Calculated properties

## 4H-silicon carbide, W interstitial (W_i), 4H polytype, charge +3, spin 1/2, about Cs symmetry, nucleus: W with 6 C at 1.98 to 2.48 Å and 5 Si at 2.25 to 2.50 Å, part of the defect and with the most spin
hybrid DFT (HSE06) results
remark: transition-metal guests' couplings missed their lab check; much of the isotropic part may be the PAW potential's error; the PAW potential made test molecules' isotropic parts too large; the orbital term is left out, and may be large; the isotropic part lacks core polarization; in a test radical the isotropic part was over 25% off the all-electron value
isotropic component of the ¹⁸³W hyperfine interaction: -79.6 MHz

## monoclinic IGZO in No. 10, W–vacancy complex (W_In–V_Ga), Ga and Zn ordered in rows, charge +2, spin 1, on the In site with 6 O at a mean 2.19 Å, about C1 symmetry, nucleus: W with 7 O at 1.79 to 2.44 Å, part of the defect, 4.5 Å from the atom with the most spin
DD-PBE0 on HSE06 geometries results
remark: transition-metal guests' couplings missed their lab check; the PAW potential made test molecules' isotropic parts too large; the isotropic part lacks core polarization
isotropic component of the ¹⁸³W hyperfine interaction: 0.07 MHz